## Ga3P3H2 [R3m, #160], sheet, 1-layer slab
r2SCAN+rVV10 results
remark: doubtful
EA: 1.94 eV